Computed values

dissociation of adsorbed CCCCC into adsorbed CCC and C2 on the Al-terminated Al3Ti(110) surface; RPBE//rev-vdW-DF2; energy barrier for the surface reaction from the adsorbed initial state 1.06 eV
[Ta(C7H3NO4)(OH)3(H2O)] in water, pentagonal bipyramidal, singlet, ligand bound by 2 carboxyl O and 1 ring N; ligand, in any protonation state: dipicolinate; B3LYP-D4/C-PCM with no outer waters; length of the O–H bond to the most positive H atom 0.972 Å; ZPE 422.1 kJ mol⁻¹; CN(Ta) 7
OsO4 adsorbed on hydroxylated α-Al2O3(0001), with 15.3 bridging OH per nm², coverage 0.73 per nm², intact; r²SCAN+rVV10 (remark: not checked against measurements); adsorption energy (negative if bound) -0.70 eV
Si(100) (2×1) reconstructed surface with every dimer atom capped by one H, reaction Si-H* + HfCl4 → Si-HfCl3* + HCl, 1.18 nm² cell, gas at 10 Pa; transition-state theory on ωB97M-V//r²SCAN+rVV10 (remark: r2SCAN+rVV10 missed its lab check on sticking probabilities; with estimated vibrations); lg(r_net / s⁻¹) per site, competing pathways excluded, T = 150 °C -16.2; lg(r_net / s⁻¹) per site, competing pathways excluded, T = 250 °C -13.2; lg(r_net / s⁻¹) per site, competing pathways excluded, T = 350 °C -11.1; lg(r_net / s⁻¹) per site, competing pathways excluded, T = 450 °C -9.6
Al (space group Fm-3m), cleavage along a (111) plane doped with Ga at Al sites, 3.63 Ga per nm² or 1 per 4 primitive cells of the plane, neutral cell, cut between atomic planes 2.30 Å apart; RPBE on rescaled r²SCAN geometries (remark: not checked against measurements); Griffith work of fracture after relaxation (both fracture surfaces together) 1.368 J/m²
bare Cu(100) slab, O atom (in O2; bonded to O, and to 2 Cu of the surface; one of 2 alike) of reacted O3 (split into O (on Cu) and O2 (on Cu)), coverage 0.99 per nm²; RPBE ΔSCF on r²SCAN+rVV10 geometries (remark: not checked against measurements; other products may be lower); O 1s XPS BE shift (ref. O bonded to O in O3 gas, adsorbate-free surface WF added) -6.84 eV
4H-SiC (space group P63mc), vacancy of Si next to interstitial F, 4H polytype, charge 0, spin 3/2, on the hexagonal site of Si, about Cs symmetry, nucleus: C with 4 Si at 1.87 to 1.90 Å, 2.87 Å from the atom with the most spin, mean of 2 alike; HSE06 (remark: a state with opposed spins is lower; not HSE06's ground state); smallest-magnitude principal component of the carbon-13 HFC tensor 5.68 MHz; A(¹³C) principal value (second largest in magnitude) 5.78 MHz; A(¹³C) principal value (largest in magnitude) 10.1 MHz; core contribution to A_iso(¹³C) -1.33 MHz
hydroxylated monoclinic HfO2(001), with 7.6 bridging OH per nm², after replacing 7.6 OH per nm² by F, reaction OH(surface) + HF(g) → F(surface) + H2O(g), 1.05 nm² cell; r²SCAN+rVV10 (remark: not checked against measurements); average reaction energy from zero to this coverage -0.37 eV; mean reaction energy between 5.7 nm⁻² and this coverage -0.36 eV
amorphous InGaZnO_x (In/Ga/Zn molar ratio 2/1/2), In atom (with a share of the trapped electrons; neighbours O at 2.11, 2.14, 2.18, 2.22 and 2.43 Å; nearest metal In at 2.79 Å; 3.56 Å from the defect) at an O vacancy holding one H (charge -1; as H on metal; the missing O was bonded to 1 In, 1 Ga and 1 Zn; nearest metals Ga at 1.9 Å, Zn at 1.9 Å, In at 2.2 Å, In at 3.5 Å and Ga at 3.5 Å); HSE06 on r²SCAN geometries (remark: such values missed their lab check, which had only other elements; a learned potential made the glass; it may ionize in a larger cell; metals trap two of the electrons, and in HSE06 such forms are almost never as stable as charge +1); ¹¹⁵In nuclear quadrupole coupling constant (C_Q) -173 MHz; EFG asymmetry parameter η 0.78
ordered In0.75Al0.25As (space group P-43m), interstitial Na atom, an ordered alloy, in the growth that favours it most, with chemical potentials relative to the elements of -0.7 eV for Na; r²SCAN+rVV10 with HSE06 band edges (remark: a lower state may be missing; not checked against measurements); formation energy at the VBM for charge state +1 -0.16 eV; E_form (E_F at midgap) 0.35 eV
dissociative (e,2e) ionization of gas-phase SeO2(OH)2 to OH⁺ and neutral SeO2(OH); ωB97M-V//ωB97X-D3(BJ) (remark: not checked against measurements); thermodynamic threshold energy at 0 K 15.77 eV
Si substituting for Co at the coincidence interface of B20 CoSi(001) with Ta-terminated WC-type TaN(0001), one antisite atom per 1.54 nm², matched at 8:21 surface cells, rotated by 0°, TaN strained by -0.5% and -1.5%; PBEsol (remark: not checked against measurements; an idealized interface, with no sites tried inside the TaN; the interface was relaxed in a higher electronic state); minimum segregation energy over all sites, relative to a substitutional site in bulk CoSi (negative if bound) -1.97 eV
SiH2Cl2* → SiH2Cl* + Cl* on Si-terminated CoSi2(111) with 16.1 Si/nm² preadsorbed, 1.12 nm² cell; rev-vdW-DF2 (remark: not checked against measurements); energy of reaction with all species adsorbed separately -0.84 eV
electron-induced dipolar dissociation of gaseous ZnH(NH2) into H⁻ and Zn(NH2)⁺; r²SCAN-D4//ωB97X-D3(BJ) (remark: not checked against measurements); thermodynamic threshold energy at 0 K 10.87 eV
gas-phase dissociative electron attachment e⁻ + EtNH2 → NHEt + H⁻, parent molecule: ethylamine; r²SCAN-D4//ωB97X-D3(BJ) (remark: not checked against measurements); thermodynamic threshold energy at 0 K 3.29 eV
amorphous InGaZnO_x (In/Ga/Zn molar ratio 3/2/1), Ga atom (bonded to 4 O; 3.75 Å from the defect) at an O vacancy holding one H (charge -1; as H on metal; the missing O was bonded to 2 In and 1 Zn; nearest metals In at 2.0 Å, Zn at 2.3 Å, In at 2.5 Å, Ga at 2.8 Å and Ga at 3.4 Å); r2SCAN (remark: such values missed their lab check; a learned potential made the glass; it may ionize in a larger cell; metals trap two of the electrons, and in HSE06 such forms are almost never as stable as charge +1); ⁷¹Ga QCC (C_Q) 29.1 MHz; EFG asymmetry parameter η 0.29
the gas-phase dissociative ionization e⁻ + BI → B + I⁺ + 2 e⁻; CCSD(T)//ωB97X-D3(BJ) (remark: not checked against measurements); thermodynamic threshold energy at 0 K 13.61 eV
reaction AlH2(Cp)* → AlH2* + (Cp)* on Al-terminated Al3Ta(110); harmonic transition-state theory on RPBE//rev-vdW-DF2; log₁₀ of the forward rate constant k_f (s⁻¹) at 200 °C 3.7; log₁₀ of the forward rate constant k_f (s⁻¹) at 300 °C 5.4; log₁₀ of the forward rate constant k_f (s⁻¹) at 400 °C 6.6; log₁₀(k_−1/s⁻¹), reverse step, per site with θ = 1 for each reacting adsorbate, T = 300 °C 9.8; log10 of the reactive uptake coefficient per gas-surface collision at T = 300 °C -0.2
interstitial O in amorphous In-Zn oxide (In:Zn = 2:1), at a site where it rests at charge 0 as a peroxide ion, with O bonded to In at 2.11 Å, In at 2.23 Å, and O bonded to Zn at 1.97 Å, In at 2.20 Å, Fermi level at the conduction band minimum, against ½O2; r2SCAN (remark: a learned potential made the glass; not checked against measurements, and a related check on crystals missed; one site in one model); charged-state formation energy (q = 0) 0.59 eV; charged-state formation energy (q = -2) -0.03 eV
Ru_W in a-W64B20N16, mean over sites; r2SCAN (remark: not checked against measurements; a learned potential made the glass); substitutional defect formation energy (bulk Ru and bulk W reservoirs) -0.23 eV
Mo(NH2)Cl3* decomposition to Mo(NH)Cl3* + H* over Mo/N-terminated β-Mo2N(001); harmonic transition-state theory on rev-vdW-DF2 (remark: this method missed its lab check on barriers; the program warned about an electronic state); log₁₀(k_−1/s⁻¹), reverse step, per site with θ = 1 for each reacting adsorbate, T = 300 °C 1.9
an O vacancy in amorphous In-Ga oxide (In:Ga = 1:1), 180-atom sample no. 1, Fermi level at the conduction band minimum, against ½O2; r2SCAN (remark: a learned potential made the glass; not checked against measurements); minimum formation energy among the sites for charge 0 2.59 eV
CH3OH adsorbed on an aluminum-terminated γ-TiAl(110) slab; RPBE//rev-vdW-DF2 (remark: the same calculation in rev-vdW-DF2 missed its lab check); adsorption energy E_ads (negative = bound) -0.30 eV; formation energy w.r.t. CH4(g) + H2O(g) + H2(g) 0.99 eV
bare Ru(0001) slab, N atom (bonded to 2 C and Sn, and to Ru of the surface; one of 2 alike) of intact adsorbed Sn(NMe2)4, coverage 0.99 per nm²; RPBE ΔSCF on r²SCAN+rVV10 geometries (remark: its lab check passed, but had no case like this; partly dissociated, with a bond stretched by over 18%; at best metastable, as a reacted form is lower); nitrogen 1s electron binding energy below the Fermi level after calibration against a single experimental peak 397.65 eV